{"formula": "hydroxylated m-HfO2(-111) (2.3 terminal and 2.3 bridging OH nm⁻²) after exchange of 1.5 OH nm⁻² for Br", "case": "lateral cell area of 1.31 nm²", "xc": "RPBE//r²SCAN+rVV10", "shift of the vacuum level from the unmodified surface (against the potential deep in the slab) [eV]": 0.23}
{"formula": "initially bare Si(100), with buckled dimers (p(2×2)), after adsorbing 6.8 F per nm²", "case": "1.18 nm² cell", "xc": "RPBE//r²SCAN+rVV10", "remark": "r2SCAN+rVV10 missed its lab check on level shifts", "shift of the vacuum level from the unmodified surface (against the potential deep in the slab) [eV]": 1.18}